| Compound | Symmetry | System | Functional | Result |
|---|---|---|---|---|
| Cu3NiSi4O12 | P2/m | - | r2SCAN+U | volumetric mass density 3.97 g/cc; signed distance to the hull of all other phases (positive above) 46 meV/atom |
| Ti5VCrBi | Pmm2 | - | DFT (r2SCAN) | modulus of rigidity (G) 40 GPa; Young's modulus of elasticity 105 GPa |
| C15 Laves phase CeIr2 | - | compare: elements | DFT (PBEsol) | GGA-PBEsol atomic volume 17.77 Å^3/atom; PBEsol formation energy -0.723 eV atom⁻¹; largest magnetic moment on any atom in GGA-PBEsol 0.00 Bohr magnetons |
| hexagonal Pd3Tl | No. 194 | - | DFT (r2SCAN) | volumetric mass density 13.10 g/cc; signed distance to the hull of all other phases (positive above) 28 meV/atom; atomization energy per atom 3.82 eV atom⁻¹; density of states at the Fermi energy 0.46 per eV per atom |
| hexagonal Co2Te3 | No. 193 | - | r2SCAN+rVV10 | volumetric mass density 8.13 g/cc; atomization energy per atom 3.56 eV atom⁻¹; density of states at the Fermi energy 0.512 per eV per atom |
| tetragonal SbSc2Te5 | No. 139 | - | r2SCAN+rVV10 | formation energy from the elements -0.7 eV atom⁻¹ |
| rhombohedral C4Nb2TaTi | No. 166 | - | DFT (r2SCAN) | formation energy from the elements -0.8 eV atom⁻¹ |
| CaTcO3 | Pnma | - | hybrid DFT (HSE06) | total magnetic moment per atom 0.0 μB per atom |
| tetragonal AlPSc | No. 139 | - | r2SCAN+rVV10 | formation energy from the elements -0.8 eV atom⁻¹ |
| LaRuSiO5 | P-1 | - | DFT (r2SCAN) | mean atomic volume 12 Å^3/atom |
| orthorhombic ordered Cr2Se0.5S2.5 | No. 45 | - | hybrid DFT (HSE06) | computed energy band gap 1.1 eV |
| BaVO3 | R-3m | double counting: fixed, bands: r2scan, kelvin: 600 | r2SCAN+DMFT at 600 K with a fixed double counting, paramagnetic | paramagnetic DMFT band gap 0.0 eV; largest long-time local moment (z component, paramagnetic DMFT) 0.62 Bohr magnetons; largest instantaneous local magnetic moment along one axis from DMFT 1.65 Bohr magnetons |